[ωB97M-V//ωB97X-D3(BJ)] gas-phase dissociation tBuNH2⁺ → tBu + NH2⁺, parent molecule: tert-butylamine (remark: not checked against measurements): dissociation energy at 0 K = 6.17 eV
[ωB97M-V//ωB97X-D3(BJ)] the gas-phase dissociation Se(CF3)Cl⁻ → Se(CF3)⁻ + Cl (remark: not checked against measurements): dissociation energy at 0 K = 1.75 eV